compound; case; functional; remark; result
Ruddlesden–Popper (RP) compound Ba2ZrO4; epitaxial (001) film, -2% in-plane biaxial strain, I4/mmm symmetry; PBEsol; "not checked against measurements; its symmetry isn't settled; a negative frequency is imaginary"; "lowest zone-center optical phonon (28-atom cell, no LO-TO splitting) -11 cm-1; highest zone-center optical phonon (28-atom cell, no LO-TO splitting) 840 cm-1"
(Al, H) co-doped rutile TiO2 (1 Ti-site Al and 1 interstitial H in 8 f.u.); most energetically favorable configuration examined, (101) film epitaxially constrained to the MoO2 lattice, symmetry P1; PBEsol; "not checked against measurements; for one orientation of the dopants"; "lowest zone-center optical phonon (25-atom cell, no LO-TO splitting) 63 cm-1; highest zone-center optical phonon (25-atom cell, no LO-TO splitting) 3429 cm-1"
Ruddlesden–Popper (RP) compound Ca3Hf2O7; (001) film at +2% biaxial strain, space group Cmc21; PBEsol; not checked against measurements; "lowest zone-center optical phonon (24-atom cell, no LO-TO splitting) 71 cm-1; highest zone-center optical phonon (24-atom cell, no LO-TO splitting) 747 cm-1"
coherent rutile TiO2/SnO2 multilayer with periodic (110) stacking; 2/2 cation-plane stacking, zero stress, P-1 symmetry; PBEsol; not checked against measurements; "lowest zone-center optical phonon (48-atom cell, no LO-TO splitting) 60 cm-1; highest zone-center optical phonon (48-atom cell, no LO-TO splitting) 784 cm-1"
rutile TiO2; (110) film strained 25% of the way to the lattice of WO2, space group Imma; PBEsol; not checked against measurements; "lowest zone-center optical phonon (24-atom cell, no LO-TO splitting) 41 cm-1; highest zone-center optical phonon (24-atom cell, no LO-TO splitting) 792 cm-1"
rutile TiO2 with 1 La for Ti and 1 Cl for O in 8 formula units; lowest arrangement found, stress-free, space group Imm2; PBEsol; not checked against measurements; "lowest zone-center optical phonon (24-atom cell, no LO-TO splitting) 25 cm-1; highest zone-center optical phonon (24-atom cell, no LO-TO splitting) 815 cm-1"
perovskite BaTiO3 with 4 Ca for Ba in 8 formula units; one quasi-random cell, stress-free, space group Pmm2; PBEsol; not checked against measurements; "lowest zone-center optical phonon (40-atom cell, no LO-TO splitting) 62 cm-1; highest zone-center optical phonon (40-atom cell, no LO-TO splitting) 807 cm-1"
rutile TiO2 with 1 Ca for Ti and 2 Ta for Ti in 8 formula units; lowest arrangement found, stress-free, space group Cm; PBEsol; not checked against measurements; "lowest zone-center optical phonon (24-atom cell, no LO-TO splitting) 55 cm-1; highest zone-center optical phonon (24-atom cell, no LO-TO splitting) 853 cm-1"
MgO:Be (rock salt, 4 Be_Mg in 16 f.u.); single SQS, (001) film coherently strained to TiN, space group P1; PBEsol; not checked against measurements; "lowest zone-center optical phonon (32-atom cell, no LO-TO splitting) 164 cm-1; highest zone-center optical phonon (32-atom cell, no LO-TO splitting) 944 cm-1"
anatase TiO2; (100) film at -0.5% biaxial strain, space group Imma; PBEsol; not checked against measurements; "lowest zone-center optical phonon (24-atom cell, no LO-TO splitting) 65 cm-1; highest zone-center optical phonon (24-atom cell, no LO-TO splitting) 812 cm-1"
8-formula-unit perovskite SrHfO3 cell containing 2 La in place of Sr and 1 vacant Sr site; configuration: lowest-energy found, stress: none, space group: Pm; PBEsol; not checked against measurements; "lowest zone-center optical phonon (39-atom cell, no LO-TO splitting) 64 cm-1; highest zone-center optical phonon (39-atom cell, no LO-TO splitting) 816 cm-1"
Si-doped rutile TiO2 (1 Si replacing Ti in 8 formula units); C2/m phase, no external stress; PBEsol; not checked against measurements; "lowest zone-center optical phonon (24-atom cell, no LO-TO splitting) 73 cm-1; highest zone-center optical phonon (24-atom cell, no LO-TO splitting) 812 cm-1"